Calculated properties

We ran PBEsol on kappa-Al₂O₃ and found that its optical absorption threshold at 10 per micron is 6.425 eV, its reflectance R at λ = 589 nm is 8.467 %, its real part of the complex refractive index at 589 nm is 1.821, its imaginary part of the refractive index at 589 nm is 0.000, its real part of the complex refractive index at 193 nm is 2.101 and its imaginary part of the refractive index at 193 nm is 0.152. Experimentally, Al2O3 (sapphire, R-3c) has a refractive index of 1.768 (single crystal, at 587.6 nm).
We ran rSCAN on LiBSe₂ (space group I4̄2d, no. 122) and found that its optical absorption threshold at 10 per micron is 4.142 eV, its reflectance R at λ = 589 nm is 20.01 %, its real part of the complex refractive index at 589 nm is 2.619, its imaginary part of the refractive index at 589 nm is 0.000, its real part of the complex refractive index at 193 nm is 2.504 and its imaginary part of the refractive index at 193 nm is 2.495.
When AgAlGeS4 (space group I-4) is calculated with HSE06, the optical absorption threshold at 10 per micron is 4.006 eV, the reflectance R at λ = 589 nm is 16.36 %, the real part of the complex refractive index at 589 nm is 2.359, the imaginary part of the refractive index at 589 nm is 0.000, the real part of the complex refractive index at 193 nm is 2.917 and the imaginary part of the refractive index at 193 nm is 1.408.
When BiCl3 (space group Pmmn) is calculated with optPBE-vdW, the optical absorption threshold at 10 per micron is 3.559 eV, the reflectance R at λ = 589 nm is 17.72 %, the real part of the complex refractive index at 589 nm is 2.454, the imaginary part of the refractive index at 589 nm is 0.000, the real part of the complex refractive index at 193 nm is 1.028 and the imaginary part of the refractive index at 193 nm is 1.575.